[r2SCAN+rVV10 with HSE06 band edges] Pm-3m TlBr(110) on P213 RuSi(110): band offset VBM(TlBr) − VBM(RuSi) = -1.22 eV, band offset CBM(TlBr) − CBM(RuSi) = -0.0668 eV